Compound; Space group; lab value; Theory; Result
Zn2PdNb; P4/mmm, tetragonal; -; DFT-r2SCAN; "mass per unit volume 9.19 g/cm³; ΔE vs. competing phases 37 meV/atom; cohesive energy E_c 3.72 eV per atom; D(E_F) 0.31 per eV per atom"
Bi4In3ZnLi; P-42m, tetragonal; -; r2SCAN+rVV10; "mass per unit volume 7.08 g/cm³; ΔE vs. competing phases 28 meV/atom; cohesive energy E_c 2.48 eV per atom; D(E_F) 0.03 per eV per atom"
Sr3WP4; P21/c; -; r2SCAN+rVV10; "mass per unit volume 4.37 g/cm³; ΔE vs. competing phases 47 meV/atom; cohesive energy E_c 4.56 eV per atom"
GaNbMoO7; P-1; -; r2SCAN+rVV10; "mass per unit volume 5.54 g/cm³; ΔE vs. competing phases 26 meV/atom; cohesive energy E_c 5.96 eV per atom"
orthorhombic-II ZrO2; -; ZrO2 (monoclinic, P21/c): density 5.82 g/cm³; DFT-PBEsol; "mass per unit volume 6.86 g/cm³; ΔE vs. competing phases 68 meV/atom"
ZrZn2GeN4; Cc, monoclinic; -; DFT-r2SCAN; "mass per unit volume 6.14 g/cm³; ΔE vs. competing phases 27 meV/atom; cohesive energy E_c 4.66 eV per atom"
YInN2; P3m1; -; DFT-r2SCAN; "mass per unit volume 6.27 g/cm³; ΔE vs. competing phases 103 meV/atom; cohesive energy E_c 4.95 eV per atom"
V6Si4O13F2; P-1, triclinic; -; r2SCAN+rVV10; "mass per unit volume 3.90 g/cm³; ΔE vs. competing phases 40 meV/atom; cohesive energy E_c 6.25 eV per atom"
Sc2FeCuO6; P2/m, monoclinic; -; r2SCAN+U; "mass per unit volume 4.61 g/cm³; ΔE vs. competing phases 34 meV/atom"
RuSiO5; P4/nmm, tetragonal; -; r2SCAN+rVV10; "mass per unit volume 4.47 g/cm³; ΔE vs. competing phases 250 meV/atom; cohesive energy E_c 5.28 eV per atom; D(E_F) 0.51 per eV per atom"
Rh2Si2Se; P-1; -; r2SCAN+rVV10; "mass per unit volume 6.47 g/cm³; ΔE vs. competing phases 82 meV/atom; cohesive energy E_c 5.46 eV per atom; D(E_F) 0.25 per eV per atom"
SnMgP2; I-42d, tetragonal; -; r2SCAN+rVV10; "mass per unit volume 3.43 g/cm³; cohesive energy E_c 3.50 eV per atom"
AlCoMn2C; P4/mmm, tetragonal; -; DFT-r2SCAN; "mass per unit volume 5.91 g/cm³; ΔE vs. competing phases 138 meV/atom; cohesive energy E_c 4.60 eV per atom; D(E_F) 0.55 per eV per atom"
WSeF2; P31m; -; r2SCAN+U+rVV10; "mass per unit volume 6.96 g/cm³; ΔE vs. competing phases 49 meV/atom"
HgPt; P4/n, tetragonal; -; DFT-r2SCAN; "mass per unit volume 16.24 g/cm³; ΔE vs. competing phases 131 meV/atom; cohesive energy E_c 3.06 eV per atom; D(E_F) 0.51 per eV per atom"
Ga2Ru3MnMoTi; Cmme, orthorhombic; -; DFT-r2SCAN; "mass per unit volume 9.52 g/cm³; ΔE vs. competing phases 59 meV/atom; cohesive energy E_c 5.18 eV per atom; D(E_F) 0.45 per eV per atom"